Computed values

triclinic Ga<sub>2</sub>MnSe<sub>3</sub>Te (#1); r²SCAN+rVV10; net magnetic moment μ: 0.00 Bohr magnetons per atom
orthorhombic PdPtRhSn (#47); DFT-r2SCAN; ε<sub>1</sub> at 633 nm: -3.1; imaginary part of the dielectric function at 633 nm: 29
monoclinic Hf<sub>2</sub>InTe<sub>4</sub> (#10); r²SCAN+rVV10; bulk resistivity times mean free path along the axis where the product is largest: 253 ×10⁻¹⁶ Ω m²
tetragonal AuInZr<sub>2</sub> (#123); DFT-r2SCAN; Zr 4d electron count per atom (filled states): 3.1; occupied Zr 4d band center relative to the Fermi level: -1.85 eV; Au 5d electron count per atom (filled states): 9.5; occupied Au 5d band center relative to the Fermi level: -5.22 eV; In 5s electron count per atom (filled states): 1.1; occupied In 5s band center relative to the Fermi level: -6.15 eV